Ca6Ag2Ga [Fmmm] was studied in r2SCAN meta-GGA, where its states at the Fermi level equals 0.56 per eV per atom.
CoNiGe [Pnma] was studied in r2SCAN meta-GGA, where its states at the Fermi level equals 0.55 per eV per atom.
MgIr2Al3 [Cmmm] was studied in r2SCAN meta-GGA, where its states at the Fermi level equals 0.23 per eV per atom.
Within r2SCAN meta-GGA, BaMg4Ge3 [P4/mmm] is found to have a states at the Fermi level of 0.072 per eV per atom.
Within r2SCAN meta-GGA, Mg2Pd4Pt2P [I4/mmm] is found to have a states at the Fermi level of 0.40 per eV per atom.
Sr5In2Ga [Pbam] was studied in r2SCAN meta-GGA, where its states at the Fermi level equals 0.52 per eV per atom.
La2GaAl3 [Pmm2] was studied in r2SCAN meta-GGA, where its states at the Fermi level equals 0.51 per eV per atom.
Co3RhAl4 [P4/mmm] was studied in r2SCAN meta-GGA, where its states at the Fermi level equals 0.22 per eV per atom.
Within r2SCAN meta-GGA, Hf3Ir6Si5 [Pmmn] is found to have a states at the Fermi level of 0.25 per eV per atom.
Within r2SCAN meta-GGA, La2CuZn3Ge4 [P-4m2] is found to have a states at the Fermi level of 0.21 per eV per atom.
Within r2SCAN meta-GGA, La3Ni2Zn2Si4 [Immm] is found to have a states at the Fermi level of 0.57 per eV per atom.
Within r2SCAN meta-GGA, Y2Cu4P5 [I4/mmm] is found to have a states at the Fermi level of 0.25 per eV per atom.
NaRuO2 [C2/m] was studied in r2SCAN meta-GGA, where its states at the Fermi level equals 0.11 per eV per atom.
LaScAu2 [P4/mmm] was studied in r2SCAN meta-GGA, where its states at the Fermi level equals 0.66 per eV per atom.
Within r2SCAN meta-GGA, LiBa4Y2Cu5O14 [Fmm2] is found to have a states at the Fermi level of 0.19 per eV per atom.
Sc3AsTe2 [C2/c] was studied in r2SCAN meta-GGA, where its states at the Fermi level equals 0.59 per eV per atom.
Within r2SCAN meta-GGA, Pd7SbP2 [I4/mmm] is found to have a states at the Fermi level of 0.48 per eV per atom.
Within r2SCAN meta-GGA, La6In5Ga [Cmmm] is found to have a states at the Fermi level of 0.44 per eV per atom.
GdAs [Fm-3m] was studied in r2SCAN+rVV10, where its states at the Fermi level equals 0.082 per eV per atom.
HfRhSi2 [Pnma] was studied in r2SCAN meta-GGA, where its states at the Fermi level equals 0.41 per eV per atom.
Ba2Pd6BiSb [C2/m] was studied in r2SCAN+rVV10, where its states at the Fermi level equals 0.43 per eV per atom.
Within r2SCAN meta-GGA, HfTiNi4Al2 [P4/mmm] is found to have a states at the Fermi level of 0.69 per eV per atom.
Sr2Zn5Sn3 [P4mm] was studied in r2SCAN meta-GGA, where its states at the Fermi level equals 0.25 per eV per atom.
Within r2SCAN meta-GGA, PtIn5 [I4/mcm] is found to have a states at the Fermi level of 0.19 per eV per atom.